Simulation summary

When neutral Ga on the Ca site in Ca2PtZn3Ga4 (space group P-4m2) (relative to the pure elements, supercell of 30 atoms) is calculated with BLYP (remark: doubtful: it includes the strain energy of another functional's geometry), the formation energy is 2.71 eV.